DFT results

PbSr (space group Cmcm, no. 63), r²SCAN geometry, c < a < b setting | LAK + Boltzmann transport with a constant mean free path (remark: not checked against measurements) | transverse orbital magnetoresistance Δρ/ρ at Bλ = 100 T nm (averaged over three axes) 1.1 % | transverse orbital magnetoresistance Δρ/ρ at Bλ = 1000 T nm (averaged over three axes) 37 % | longitudinal orbital magnetoresistance Δρ/ρ at Bℓ = 100 T nm, averaged over three axes 0.62 % | longitudinal orbital magnetoresistance Δρ/ρ at Bℓ = 1000 T nm, averaged over three axes 9.1 %